Compound, Symmetry, Case, Functional, Remark, Result, observed
NiV5, Cmmm, -, r2SCAN, -, unit-cell edge length a 4.234 angstrom; unit-cell edge length b 12.07 angstrom; c lattice constant 2.979 angstrom; crystal density 6.835 g/cm³; average nearest-neighbor distance 2.494 angstrom; minimum interatomic distance 2.470 angstrom, -
AlIn3Sc2N6, Pmm2, "neutral Sc-on-In antisite defect (Sc_{In}) (site 3 of 3), 48-site supercell, all Δμ = 0 relative to the elemental phases", SCAN+rVV10, doubtful: it includes the strain energy of another functional's geometry, formation enthalpy -4.86 eV, -
Al4Sc2As5Se, C2, -, SOGGA, -, enthalpy of formation -0.60 eV per atom, -
(11-20) BiLa3S2 surface, P-3m1, 8.6 Å thin film, PET-OMAD-S (machine-learned potential), -, E_surf 0.72 J m⁻², -
In2Te, Cmcm, "(010) surface, 6.5 Å film", HSE06, -, electron work function 4.54 eV, -
MgCd2Zn2S5, Cm, "(010) surface, 3.9 Å film", HSE06, -, electron affinity χ 3.18 eV, -
(11-20) CoLaPoO6 surface, P312, 5.2 Å thin film, HISS, -, magnetic moment 0.22 μ_B/atom, -
Co4ZrHf3, R-3m, "neutral Co-on-Zr antisite defect (Co_{Zr}), 32-site supercell, all Δμ = 0 relative to the elemental phases", r²SCAN+rVV10, doubtful: it includes the strain energy of another functional's geometry, formation enthalpy 1.52 eV, -
(010) GaNi2Y2 surface, Immm, 10.6 Å thin film, HSE06, doubtful: it includes the strain energy of another functional's geometry, E_surf 1.40 J m⁻², -
Mg2Pd3Cu3, Pmmm, "neutral Mg-on-Cu antisite (next to 4 Cu, 4 Mg and 4 Pd), 32-atom cell", r²SCAN+D3(BJ)-ATM, -, electronic density of states near the Fermi level (within about 0.4 eV) 0.223 states/eV per atom, -
(101) In2FeSe4 surface, I-42m, 10.3 Å thin film, LDA, doubtful: it includes the strain energy of another functional's geometry, E_surf 0.57 J m⁻², -
Ru4Al4NiCu, P4/m, -, PET-OMat-S (machine-learned potential), -, enthalpy of formation -0.44 eV per atom, -
Heusler Co2MnGa, Fm-3m, -, LDA, -, electronic density of states near the Fermi level (within about 0.4 eV) 0.741 states/eV per atom; spin polarization near EF 61.77 %; largest local spin magnetic moment μ_spin 2.518 Bohr magnetons, "ordered moment = 3 μB (L21, for Mn)"
ZnK2Br4, P2_1/m, "neutral missing K atom (v_{K}) (site 2 of 2), 28-site supercell, all Δμ = 0 relative to the elemental phases", LDA, doubtful: it includes the strain energy of another functional's geometry, formation enthalpy 4.79 eV, -
Hf5C4N, I4/m, "(001) surface, 6.9 Å film", HSE06, doubtful: it includes the strain energy of another functional's geometry, E_surf 1.85 J m⁻², -
MoNaCl6, R-3, "neutral missing Na atom (v_{Na}), simulation box of 32 atoms", PBEsol, -, electronic density of states near the Fermi level (within about 0.4 eV) 0.547 states/eV per atom; spin polarization near EF 58.05 %; total spin magnetic moment of the cell 3.001 Bohr magnetons; largest local spin magnetic moment μ_spin 0.787 Bohr magnetons, -
(10-10) Zn3NiZr2 surface, P6_3/mmc, 13.2 Å thin film, HSE06, -, electronic density of states near the Fermi level (within about 0.2 eV) 0.677 states/eV per atom, -
(001) AlGaIn2Se6 surface, C2/c, 5.3 Å thin film, HISS, -, theoretical band gap 2.78 eV, -
Cu2MnMgS4, I-42m, "Ag-on-Cu substitution (Ag_{Cu}), sublattice concentration 1/8", PBEsol+DMFT, -, largest screened d-shell local moment in the paramagnetic phase 3.236 Bohr magnetons; maximum equal-time d-shell moment 3.509 Bohr magnetons, -
AlTe, C2/m, -, r²SCAN+D3(BJ), -, mean interlayer distance 7.797 angstrom, -
RuRh3, P4/mmm, "(110) surface, 5.7 Å film", r2SCAN, -, electron work function 4.90 eV, -
RbGaP, C2/m, "(010) surface, 9.9 Å film", N12-SX, -, theoretical minimum direct energy gap 1.209 eV, -
Pb2BeMgP4, I-4, -, PBEsol, -, volume 23.2 Å3/atom, -
CaSe2O5, C2/c, -, PBEsol, without LO-TO splitting, highest optical phonon frequency at Γ 863 cm⁻¹, -